Computed values

calcium-doped Hf$_{0.5}$Zr$_{0.5}$O$_2$, antipolar orthorhombic phase (Pbca), 6.25% of cation sites doped, 3.12% of oxygen sites vacant as compensation, epitaxial constraint: polar phase (001), biaxial strain 0%, orientation of lowest energy for this phase, 1 SQS, Hf$_{15}$Zr$_{15}$Ca$_2$O$_{62}$ | r2SCAN+rVV10 | ECN of O 3.4 | average bond length of O 2.140 Å
gas-phase protolysis YCp3 + HCOOH → Y(HCOO)Cp2 + CpH | transition-state theory with Eckart tunneling on r2SCAN-D4//ωB97X-D3(BJ) (remark: the same calculation in ωB97M-V missed its lab check on rates; overstated, as the saddle lies below the reactants) | log10 of the high-pressure-limit rate constant (cm³ molecule⁻¹ s⁻¹) at 100 °C -9.5 | log10 of the high-pressure-limit rate constant (cm³ molecule⁻¹ s⁻¹) at 200 °C -9.7 | log10 of the high-pressure-limit rate constant (cm³ molecule⁻¹ s⁻¹) at 300 °C -10.3 | log10 of the high-pressure-limit rate constant (cm³ molecule⁻¹ s⁻¹) at 400 °C -10.8
bare Ru(0001) surface, O atom (bonded to H and P; one of 2 alike) of intact adsorbed BuPO3H2, 0.63 nm⁻² coverage | PBEsol ΔSCF on r2SCAN+rVV10 geometries (remark: not checked against measurements) | core-level O 1s binding-energy shift (relative to O bonded to H and P in gaseous BuPO3H2, after adding the adsorbate-free surface's work function) -1.42 eV
wurtzite gallium(III) nitride, In atom occupying a Ga lattice site next to the N self-interstitial, spin-polarized, total moment 2 μB at charge state +1 and 1 μB at charge state 0, not the lowest-energy structure but a metastable one at charge state 0 | HSE06 + one-dimensional multiphonon theory (remark: the pair isn't bound at some charges; such values missed their lab check badly, and real capture can be far faster) | direct multiphonon hole capture cross-section at 300 K, charge state 0 7.5e-20 cm² | direct multiphonon hole capture cross-section at 150 K, charge state 0 3.3e-20 cm² | direct multiphonon hole capture cross-section at 450 K, charge state 0 1.8e-19 cm² | direct multiphonon rate coefficient for hole capture at T = 300 K into the defect with initial charge q = 0 7.5e-13 cm³/s | thermal activation energy of σ$_p$ near 300 K, hole capture by the defect in charge state 0 0.05 eV
w-aluminum nitride, Ga atom occupying an Al lattice site next to an Y atom occupying an Al lattice site, charge 0, atom: N with 2 Al at 1.86 Å, 1 Ga at 1.93 Å and 1 Y at 2.19 Å, 1.9 Å from the defect | HSE06 ΔSCF on r2SCAN geometries (remark: such values missed their lab check) | N 1s core-level binding energy shift from the defect-free crystal -0.35 eV
a-InGaZnO (In:Ga:Zn = 1:1:2), O atom (bonded to 1 Ga and 3 Zn; 3.26 Å from the defect) at an O vacancy (charge +2; the missing O was bonded to 4 Zn; nearest metals Zn at 2.2 Å, Zn at 2.5 Å, Zn at 2.6 Å, Ga at 3.3 Å and Ga at 3.6 Å) | LAK on r2SCAN geometries (remark: such values missed their lab check; a learned potential made the glass) | electric quadrupole coupling constant C_Q of the O-17 nucleus 2.77 MHz
a-InGaZnO (In:Ga:Zn = 2:3:1), O atom (bonded to 2 In and 2 Ga; 2.94 Å from the defect) at an O vacancy (charge +2; the missing O was bonded to 2 In and 2 Ga; nearest metals Ga at 2.2 Å, In at 2.4 Å, In at 2.5 Å, Ga at 3.0 Å and Ga at 3.3 Å) | DFT-r2SCAN (remark: not checked against measurements; a learned potential made the glass; without the cell's charged background, about 0.2 eV higher per unit of positive charge; with the core hole its sign may differ) | initial-state ΔBE(O 1s) vs. the O mean in the defect-free film 1.10 eV | initial-state O 1s core-level binding energy shift relative to the same atom in the defect-free structure 0.28 eV
reaction MoOCl4(g) + 3 SiH4(g) → MoSi2(s) + SiCl4(g) + 5 H2(g) + H2O(g) | ωB97M-V with measured sublimation enthalpies and rev-vdW-DF2's formation energy of the solid (remark: this method missed its lab check) | ΔH_298K for the reaction -6.20 eV
amorphous Ga-Zn oxide (Ga:Zn = 2:1), O atom (neighbours Ga at 1.81 Å (which has 4 O), Zn at 1.91 Å (4 O), Zn at 1.94 Å (4 O)), defect-free, quenched sample 1, 1 eV broadening, energy scale calibrated to ZnO's measured peak | r2SCAN with half a core hole (remark: not checked against measurements; a learned potential made the glass) | O K-edge σ$_{abs}$ at peak 1 of 2 1.16 Mb | oxygen K-edge photoabsorption cross section at peak 2 of 2 0.47 Mb
monoclinic gallium(III) oxide, Au atom occupying a Ga lattice site, Ga(oct) site, charge state 0, [defect] = 1 × 10²⁰ cm⁻³ | r2SCAN + T-matrix and Boltzmann transport (remark: this method missed its lab check; the longest shear waves are probably too slow) | mean phonon-defect scattering rate at 1 THz (mass perturbation only) 0.32 ns⁻¹
H* on Si-terminated NbSi$_2$(10-12) with F preadsorbed at a coverage of 13.7 nm⁻², surface cell area 1.53 nm² | RPBE//rev-vdW-DF2 (remark: the same calculation in rev-vdW-DF2 missed its lab check on clean surfaces; the surface itself rearranges; may include a further rebuilding of the surface) | H$_2$(g)-referenced formation energy -0.11 eV | weakening of adsorption relative to the clean surface (positive if weaker) 0.21 eV
ordered ZnSe$_{0.25}$S$_{0.75}$ (No. 215), Pt in an interstitial position, chemically ordered alloy, elemental reservoirs (Δμ$_i$ = 0 for all species) | r2SCAN with HSE06 band edges (remark: a lower state may be missing; not checked against measurements) | defect formation energy at mid-gap 2.30 eV | most stable charge state with the Fermi level at midgap 0.00 e
a-Ga-Zn-O (cation ratio Ga:Zn = 1:2), O atom (bonded to 1 Ga and 2 Zn at 1.79 to 1.96 Å) (the lower in coupling of 2 such), pristine structure from quench run 6 | HSE06 on r2SCAN geometries (remark: such values missed their lab check; a learned potential made the glass) | electric quadrupole coupling constant C_Q of the O-17 nucleus 5.07 MHz
α-aluminium fluoride, vanadium atom occupying an Al lattice site | r2SCAN with HSE06 band edges (remark: a further charge may be stable; the carriers may be the host's own; a charge may not be stable; this method missed its lab check) | most positive thermodynamically stable charge state 2 e
antipolar ZrO$_2$ (orthorhombic, Pbca, No. 61) with cation-site occupancies of 12.5% Y and 6.25% Ge and a compensating O-site vacancy fraction of 3.12%, zero stress, one Zr$_{26}$Y$_4$Ge$_2$O$_{62}$ special quasirandom structure (SQS) | DFT-r2SCAN (remark: not checked against measurements) | shortest pseudocubic lattice parameter 5.101 Å | intermediate edge length of the pseudocubic cell 5.129 Å | longest edge of the pseudocubic cell 5.260 Å
Ta$_4$N$_5$ (No. 87), O in an interstitial position, O incorporated from H$_2$O with loss of H$_2$, at its preferred site coordinated to 3 Ta and 4 N | r2SCAN+rVV10 on rescaled r2SCAN geometries (remark: not checked against measurements) | solution energy without ZPE correction 2.97 eV | energy of dissolution (r2SCAN ZPVE included) 2.78 eV
amorphous Ga-Zn oxide (Ga:Zn = 1:5), O atom (of a hydroxyl; neighbours Zn at 2.01 Å (which has 4 O), Zn at 2.01 Å (4 O), Zn at 2.04 Å (4 O); H at 0.977 Å; 0.98 Å from the defect) at interstitial H (charge +1; as a hydroxyl; nearest metals Zn at 2.4 Å, Zn at 2.5 Å, Zn at 2.6 Å, Zn at 2.6 Å and Ga at 2.8 Å), 1 eV broadening, energy scale calibrated to ZnO's measured peak | r2SCAN with half a core hole (remark: such values missed their lab check; a learned potential made the glass) | E$_{onset}$ (O K-edge, σ = 0.25 Mb) 534.20 eV | centre of gravity of the oxygen K-edge X-ray absorption spectrum over 528–548 eV 540.29 eV | O K-edge NEXAFS peak position (1st of 2) 536.5 eV | O K-edge photoabsorption peak location (no. 2 of 2) 539.6 eV
amorphous In-Zn oxide (In:Zn = 1:5), Zn atom (bonded to 4 O; 2.23 Å from the defect) at interstitial H (charge +1; as a hydroxyl; nearest metals Zn at 2.2 Å, Zn at 2.4 Å, Zn at 2.6 Å, Zn at 2.7 Å and In at 2.8 Å) | DFT-r2SCAN (remark: such values missed their lab check; a learned potential made the glass) | nuclear quadrupole coupling constant C_Q of ⁶⁷Zn -12.8 MHz | quadrupolar asymmetry 0.84
bond scission in adsorbed HCHO yielding HCO* + H* on the Si/Ti-terminated (131) plane of the C54 polymorph of TiSi$_2$ (Miller indices for a < b < c) | optB88-vdW//rev-vdW-DF2 (remark: the same calculation in rev-vdW-DF2 missed its lab check) | reaction barrier measured from the adsorbed reactant 0.87 eV | energy of the activated complex relative to the reactant in the gas phase -1.48 eV
a-InGaZnO (In:Ga:Zn = 5:1:6), In atom (bonded to 5 O; to 6 O without the defect; 2.39 Å from the defect) at an O vacancy (charge 0; the missing O was bonded to 2 In and 2 Zn; nearest metals In at 1.7 Å, Zn at 1.7 Å, In at 2.4 Å, Zn at 2.7 Å and Zn at 3.1 Å) | DFT-r2SCAN (remark: not checked against measurements; a learned potential made the glass; with the core hole its sign may differ) | initial-state ΔBE(In 1s) vs. the In mean in the defect-free film 0.17 eV | initial-state In 1s core-level binding energy shift relative to the same atom in the defect-free structure 0.17 eV
silicon-I, In substitutional next to Cr in an interstitial position, most stable geometry for each charge state | DFT-HSE06 | defect relaxation volume in charge state +1 at E$_F$ = E$_{VBM}$ 18.7 Å3 | ΔV$_{rel}$ (q = +1, E$_F$ = E$_C$) 15.8 Å3 | (dE_f/dε_∥)_min over orientations, (001) biaxial strain, tension positive, q = +1, E$_F$ = E$_{VBM}$ -165 meV/% | upper bound over defect orientations of the formation energy change per unit tensile biaxial strain in the (001) plane, charge +1, Fermi level at VBM -100 meV/% | strain derivative of the defect formation energy for uniaxial stress along [110] (tensile strain positive), charge state +1, E$_F$ at the VBM, minimum over defect orientations -95 meV/% | upper limit over orientations of the formation energy vs. tensile strain slope, uniaxial stress along [110], charge +1, Fermi energy at the valence band edge -18 meV/%
acid hydrolysis of the Si–N bond in the silicon nitride cluster model SiF$_3$-NHSi(NH$_2$)$_3$ by H$_3$O⁺ in aqueous solution, 3 extra explicit H2O, [etchant] = 1 M, associative pathway | B3LYP-D4/C-PCM (remark: this method missed its lab check; ωB97M-V's Si-N barriers are far below those from measured etch rates) | Gibbs free energy increase at 25 °C between the two points that define the ωB97M-V barrier 30.3 kJ mol⁻¹
Hf$_{0.5}$Zr$_{0.5}$O$_2$ in the tetragonal P42/nmc structure with Lu replacing 6.25% of the cations, charge-balanced by vacancies on 1.56% of the O sites, epitaxial constraint: polar phase (001), biaxial strain 0%, orientation of lowest energy for this phase, 1 SQS, Hf$_{15}$Zr$_{15}$Lu$_2$O$_{63}$ | HSE06 on r2SCAN+rVV10 geometries (remark: the same calculation in r2SCAN+rVV10 missed its lab check; the tetragonal cell is distorted, and is tetragonal only on average) | film energy relative to the polar orthorhombic phase (Pca2_1) film 32.5 meV per formula unit
amorphous InGaZnO4 with 6.9 OH per nm², N atom (in C4H13N2OSn; bonded to 2 C and Sn, and to Ga of the surface) of the adsorbed product of the step O-Sn(NMe2)3* + H2O → O-Sn(NMe2)2(OH)* + HNMe2 (earlier: Sn(NMe2)4 binds at O-H and loses NMe2 as HNMe2), coverage 0.86 per nm² | r2SCAN ΔSCF on r2SCAN+rVV10 geometries (remark: its lab check passed, but had no case like this; one small patch, and a learned potential made the glass; the surface is metastable, as it has a lower form; the product may have lower forms) | BE(N 1s) relative to E$_{vac}$ of the surface prior to adsorption (single-line experimental calibration) 403.33 eV
HfO$_2$ (hafnia) (No. 29), Si atom occupying a Hf lattice site next to a Zr atom occupying a Hf lattice site, q = +1, S = 1/2, approximately C1 symmetry | DFT-HSE06 (remark: the electron may be partly the host's own) | net spin magnetization summed over all Hf sites -0.01 electrons | net spin magnetization summed over all O sites 1.02 electrons | net spin magnetization summed over all Si sites -0.01 electrons | net spin magnetization summed over all Zr sites 0.00 electrons
vitreous GeS$_2$, one H2O molecule, bottleneck geometry for a single cell: centre to nearest atom of the empty glass 2.58 Å, shortest guest–glass separation H···S 2.44 Å | r2SCAN+rVV10 (remark: not checked against measurements; a learned potential made the glass; what the saddle joins is unconfirmed; the barrier is only a lower bound for its path; one of the path's saddles is unconfirmed, so the barrier may be too low; a lower path may be missing) | permeation barrier (highest point on the lowest-barrier path through the glass, relative to the free gas) 0.09 eV | migration energy E$_m$ (deepest site to the peak of the lowest-barrier path across the glass) 1.53 eV | zero-point energy correction to the permeation barrier 0.06 eV
(Gd, H) co-doped rutile TiO$_2$ (1 Ti-site Gd and 1 interstitial H in 16 f.u.), stress-free P1 structure, lowest-energy arrangement identified | r2SCAN+rVV10 (remark: not checked against measurements; the rutile cell can't hold a distortion that may lower it) | average Ti bond length 1.950 Å | shortest Ti–ligand distance 1.838 Å | ECoN(Ti) 5.7 | maximum Ti displacement from the ideal position 0.22 Å | average Gd bond length 2.221 Å | shortest Gd–ligand distance 2.175 Å
vacuum-separated HfO$_2$ (101) slab containing 6 cation planes and constructed from the tetragonal structure (space group P42/nmc), indexed on a 3.6 × 3.6 × 5.2 Å cell, with 2 H2O taken up on each face, doped with 1 Ti for Hf per 45 Å² cell, dopants in the second cation layer at the face with the lower vacuum level before doping | r2SCAN+rVV10 (remark: not checked against measurements; the doped film is only metastable; sensitive to the arrangement of H) | mean Δ bond vector, doped vs undoped, cation layer 1 from the face with the higher undoped vacuum level 0.04 Å | mean Δ bond vector, doped vs undoped, cation layer 2 from the face with the higher undoped vacuum level 0.09 Å | mean Δ bond vector, doped vs undoped, cation layer 3 from the face with the higher undoped vacuum level 0.13 Å | mean Δ bond vector, doped vs undoped, cation layer 4 from the face with the higher undoped vacuum level 0.12 Å | mean Δ bond vector, doped vs undoped, cation layer 5 from the face with the higher undoped vacuum level 0.17 Å | mean Δ bond vector, doped vs undoped, cation layer 6 from the face with the higher undoped vacuum level 0.13 Å
Ruddlesden-Popper Sr5Ti4O13 with 2 La for Sr and 2 Sc for Ti in 2 formula units, lowest arrangement found, stress-free, space group P-1, the ideal Ruddlesden-Popper cell's axes a ≤ b | r2SCAN+rVV10 (remark: not checked against measurements) | a-axis length 3.914 Å | cell parameter along the b axis 3.919 Å | length of lattice vector c 36.340 Å | V/f.u. 278.68 Å3 | ⟨B–X–B⟩ angle (B = octahedral cation, X = bridging anion) 167.5 degrees | greatest deviation of any interaxial angle from 90° 0.2 degrees
a-InGaZnO (In:Ga:Zn = 1:2:1), Zn atom (bonded to 4 O; 2.10 Å from the defect) at an O vacancy with one H 3.3 Å away (charge -1; as H on metal; the missing O was bonded to 2 Ga and 1 Zn; the metals nearest to the vacant site are In at 1.5 Å, Ga at 1.8 Å, Zn at 2.1 Å, In at 3.2 Å and Ga at 3.3 Å) | DFT-r2SCAN (remark: such values missed their lab check; a learned potential made the glass; metals trap two of the electrons, and in HSE06 such forms are almost never as stable as charge +1) | nuclear quadrupole coupling constant C_Q of ⁶⁷Zn -34.1 MHz | quadrupolar asymmetry 0.06
HfZrO4 (Pc), W on Hf's site next to interstitial O, polar orthorhombic phase, Hf and Zr in alternate (001) planes, charge -1, spin 1/2, about C1 symmetry, nucleus: Zr with 7 O at 2.05 to 2.28 Å, 3.48 Å from the atom with the most spin | PBEsol on HSE06 geometries (remark: hardly checked against measurements for such a metal; the isotropic part is numerically unsure by about 3 MHz; the isotropic part lacks core polarization) | isotropic ⁹¹Zr HFCC -15.3 MHz
α-cristobalite SiO$_2$(101) with 4.9 Q³ silanols/nm², C atom (in C9H17N2O3Zr; bonded to 3 H and N; one of 4 alike) of the adsorbed product of the step O-Zr(C5H5)(NMe2)2* + O3 → O-Zr(NMe2)2(C5H5O3)* (earlier: ZrCp(NMe2)3 binds at O-H and loses NMe2 as HNMe2), 0.61 nm⁻² coverage | PBEsol ΔSCF on r2SCAN+rVV10 geometries (remark: its lab check passed, but had no case like this; the product may have lower forms) | BE(C 1s) relative to E$_{vac}$ of the surface prior to adsorption (single-line experimental calibration) 290.81 eV